Computed values

| Crystal | System | Functional | Remark | Result |
|---|---|---|---|---|
| In vacancy in the interfacial region between Al2O3 and the As-terminated In0.5Ga0.5As(001) substrate | In0.5Ga0.5As side of interface 2, 8.4 Å in, lower (001) face of In0.5Ga0.5As with As termination against Al2O3, 4 As first neighbours | HSE | one site in one model; one charge is only metastable; the defect moves or rebonds away from this site; not converged with the cell's size; this method missed its lab check; includes rebonding | vertical trap level above EV of In0.5Ga0.5As, charge state +1 → 0 0.93 eV; E_rel (q: +1 → 0, after the vertical transition) 0.19 eV; vertical trap level above EV of In0.5Ga0.5As, charge state 0 → +1 0.12 eV; E_rel (q: 0 → +1, after the vertical transition) 0.62 eV; 1D configuration coordinate offset ΔQ, charge states +1/0 35.5 amu^½ Å |
| near-interface V_In in a pseudomorphic In0.5Ga0.5As/InP(001) heterostructure | z = 0.8 Å into InP, with z = 0 at interface 1, site surrounded by 2 As and 2 P nearest neighbours | HSE | one site in one model; one charge is only metastable; the defect moves or rebonds away from this site; not converged with the cell's size; this method missed its lab check; includes rebonding | vertical trap level above EV of In0.5Ga0.5As, charge state 0 → +1 0.35 eV; E_rel (q: 0 → +1, after the vertical transition) 0.46 eV; 1D configuration coordinate offset ΔQ, charge states +1/0 29.5 amu^½ Å |